Computed values

InS3 [P1] by HLE17 → harmonic mean of the directional hole effective masses 2.093 m₀
TiMnCoSn [F-43m] by PET-OMat-S (machine-learned potential) → bulk modulus K 161 GPa
Sr6Ir3ZnCd2 [Cm] by DFT-r2SCAN → cell volume per atom 34.9 Å³ per atom
Ti6GaSn2 [P-62m] by r2SCAN+SOC → density of electronic states g(E) within roughly 0.2 eV on either side of the Fermi level 0.773 states/eV per atom
Hf2TaAl [P4/mmm] by MACE-MPA-0 (machine-learned potential) → cell volume per atom 19.1 Å³ per atom
HfV2Rh9 [P-3m1], +0.8% biaxial strain in the (0001) plane by DFT-HSE06 → cell volume per atom 13.9 Å³ per atom
PdNiB2 [Pmn21] by vdW-DF3-opt1 → cell volume per atom 9.2 Å³ per atom
MgYZn2 [Fm-3m] by DFT-HSE06 → density of electronic states g(E) within roughly 0.2 eV on either side of the Fermi level 0.328 states/eV per atom, mean Fermi velocity ⟨vF⟩ 8.200 10⁵ m/s
ordered CoNiAs0.5P0.5 [Imma] by PBEsol+DMFT → long-time d-shell moment in the paramagnet (maximum over sites) 0.053 Bohr magnetons, max. instantaneous d moment 1.372 Bohr magnetons, mass enhancement factor 1.378
SiGeC3 [Cm] by GFN1-xTB (tight binding) → CBM effective mass 0.77 m₀
TaPtCu4 [F-43m] by EAM (force field) → bulk modulus K 183 GPa
BaSbAsO6 [P312] by PET-OMAD-S+D3(BJ) (machine-learned potential) → C44 40.40 GPa, isotropic Poisson ratio (VRH) 0.305, longitudinal wave velocity of the polycrystalline aggregate 5.514 km s⁻¹, vt (polycrystal) 2.919 km s⁻¹, ΘD (elastic) 398.0 K
spinel cadmium aluminum oxide [Fd-3m] by BEEF-vdW → cell volume per atom 10.9 Å³ per atom
SrCa2Al [P4/mmm] by DFT-PBEsol → bulk modulus K 22 GPa
Ba2MgH6 [Fm-3m] by DFT-PBEsol → εs 14.5
ordered GeS0.25Se0.5Te0.25 [P2/m] by DFT-r2SCAN → cell volume per atom 22.7 Å³ per atom
Ti2V3C4 [C2/m] by GFN1-xTB (tight binding) (remark: without LO-TO splitting) → highest phonon wavenumber at q = 0 (without LO–TO splitting) 555 cm⁻¹
Pb3Sn2S4Se [R3m], under biaxial strain of +0.8% in the (0001) plane by DFT-HSE06 → calculated band gap Eg 0.29 eV
AgCu2Al2 [P3m1] by DFT (LDA) → E_form -0.14 eV atom⁻¹
AgCuF6 [R-3], under biaxial strain of +2.4% in the (11-20) plane by DFT-HSE06 → cell volume per atom 13.4 Å³ per atom
ordered Hf0.5Zr0.5Pb2 [P-1] by DFT-r2SCAN → cell volume per atom 25.2 Å³ per atom
NaSrP [P-62m] by DFT-PBEsol → E_form -0.81 eV atom⁻¹
gamma''-NbNi3 by SG4 (remark: without LO-TO splitting) → highest phonon wavenumber at q = 0 (without LO–TO splitting) 248 cm⁻¹
CoNiSn4 [P4/mmm] by SevenNet-0 (machine-learned potential) → cell volume per atom 20.5 Å³ per atom